[PBEsol] yttrium scandium aluminum nitride (YScAlN₃) (Imm2, orthorhombic), under 12 GPa: a-axis lattice constant = 3.089 Å, lattice constant b = 4.532 Å, cell length c = 9.283 Å, crystal density = 5.183 g/cm3, average nearest-neighbor distance = 2.118 Å, shortest N–neighbor distance in the first coordination shell = 2.045 Å
[LDA] AuGaSSe (Cm): ⟨vF⟩ = 2.999 10⁵ m/s
[SCAN] titanium molybdenum nitride (TiMoN) (I4₁md, tetragonal), +1.2% uniaxial strain parallel to [100]: electronic density of states near the Fermi level (within about 0.2 eV) = 0.753 states/eV per atom
[revPBE] magnesium manganese aluminum selenide (Mg₂Mn₃AlSe₈) (R3̄m, rhombohedral) (remark: doubtful: it includes the strain energy of another functional's geometry): formation enthalpy = -0.66 eV/atom